formula; case; theory; Si-O distance at the transition state (a bond that the reaction forms) [Å]; H-O distance at the transition state (a bond that the reaction forms) [Å]; H-H distance at the transition state (a bond that the reaction forms) [Å]; O-H distance at the transition state (a bond that the reaction breaks, shorter of two) [Å]; O-H distance at the transition state (a bond that the reaction breaks, longer of two) [Å]; Si-H distance at the transition state (a bond that the reaction breaks) [Å]
(101) surface of α-cristobalite SiO2 with 4.9 Q³ silanols per nm²; "reaction O-SiHMe2* + H2O → O-SiMe2(OH)* + H2 (co-reactant's ligand exchange; following O-H* + SiH2Me2 → O-SiHMe2* + H2; the grafted Si is bonded to one O of the surface), periodic cell with a 1.63 nm² cross section"; r2SCAN+rVV10; 1.80; 1.52; 1.09; 1.03; 1.13; 1.86